Calculated properties

- MgAl2O4 (space group Fd-3m), spinel structure, tensile strain along [110], other stress components free to relax: DFT (r2SCAN) (remark: past the first instability in r2SCAN) shortest Mg-O distance (among the unstrained crystal's neighbours, at the highest stress) 1.94 Å, longest Mg-O distance (among the unstrained crystal's neighbours, at the highest stress) 2.45 Å, shortest Al-O distance (among the unstrained crystal's neighbours, at the highest stress) 1.75 Å, longest Al-O distance (among the unstrained crystal's neighbours, at the highest stress) 2.27 Å